DFT results

| crystal | symmetry | functional | wavenumber shift per unit pressure of the highest-lying mode [cm-1/GPa] | Grüneisen parameter of the highest-frequency mode | minimum mode Grüneisen parameter γ_min (ω ≥ 50 cm-1) | bulk modulus B [GPa] |
|---|---|---|---|---|---|---|
| TiCr2AlC2 | #194 | r2SCAN meta-GGA | 4.1 | 1.02 | 0.89 | 166 |